* Ag2AlFeCl6I2 (P1), spins alternating (010) planes: GGA-PBEsol calculated direct band gap 0.836 eV